r2SCAN gives BaLa8Ir5 (C2/m) a formation energy from the elements of -0.7 eV atom⁻¹. r2SCAN predicts that Se3 Sr1 V1 (P21, monoclinic) has a formation energy from the elements of -1.3 eV atom⁻¹. r2SCAN+rVV10 gives Ag1 Cu1 Hg1 S4 Si1 (I-4, tetragonal) a formation energy from the elements of -0.5 eV atom⁻¹. r2SCAN predicts that Sc3 Th5 (P4/mmm, tetragonal) has a formation energy from the elements of 0.1 eV atom⁻¹. r2SCAN gives Y2SbSe (R-3m) a formation energy from the elements of -1.7 eV atom⁻¹. r2SCANh predicts that Se5 Th2 (Pbcn, orthorhombic) has a formation energy from the elements of -1.8 eV atom⁻¹. r2SCAN gives Ni4 Si1 (I4/m, tetragonal) a formation energy from the elements of -0.3 eV atom⁻¹. rev-vdW-DF2 predicts that Rb2CN2 (rubidium carbodiimide) (C2/m, monoclinic) has a formation energy from the elements of -0.5 eV atom⁻¹. HSE06 gives Ba1 Nb1 O6 Sr1 Zr1 (F-43m, cubic) a formation energy from the elements of -3.1 eV atom⁻¹. r2SCAN+U gives Mg30 O32 Sn1 Zn1 (P4/mmm, tetragonal) a formation energy from the elements of -2.9 eV atom⁻¹. r2SCAN+rVV10 gives Mg2 S3 Zn1 (Cc, monoclinic) a formation energy from the elements of -1.4 eV atom⁻¹. r2SCAN+rVV10 gives Cu3 Hg1 Te2 (C2/m, monoclinic) a formation energy from the elements of 0.0 eV atom⁻¹. r2SCAN predicts that Ge2 Mg1 Ni1 O6 (R3, rhombohedral) has a formation energy from the elements of -2.0 eV atom⁻¹. r2SCAN predicts that AlAsO3 (aluminum arsenite) (Pnma, orthorhombic) has a formation energy from the elements of -2.1 eV atom⁻¹. r2SCAN+U predicts that NaCa3MgFeSi4O14 (P1) has a formation energy from the elements of -3.1 eV atom⁻¹. r2SCAN+U predicts that O3-nickel dioxide has a formation energy from the elements of -0.7 eV atom⁻¹. HSE06+D3 gives Er1 I1 O1 (P4/nmm, tetragonal) a formation energy from the elements of -3.0 eV atom⁻¹. HSE06 predicts that Sr3WO6 (tristrontium tungstate) (P21/c, monoclinic) has a formation energy from the elements of -2.8 eV atom⁻¹. HSE06 gives RbNa2Ca2Nb5O16 (P4/mmm) a formation energy from the elements of -2.7 eV atom⁻¹. HSE06+D3 predicts that cinnabar-type HgSe (P3221) has a formation energy from the elements of -0.3 eV atom⁻¹. Measurements on HgSe (F-43m) find a formation enthalpy of -59.5 kJ/mol (298 K). r2SCAN predicts that Tc2 Ti1 W1 (Fm-3m, cubic) has a formation energy from the elements of -0.5 eV atom⁻¹. r2SCAN+rVV10 predicts that Sc2 Se2 Te1 (Fddd, orthorhombic) has a formation energy from the elements of -1.8 eV atom⁻¹. vdW-DF3-opt2 gives ordered Ta0.25Nb0.75Te2 (P-6m2, hexagonal) a formation energy from the elements of -0.4 eV atom⁻¹. r2SCAN predicts that SrMg2P2 (P-3m1) has a formation energy from the elements of -1.2 eV atom⁻¹.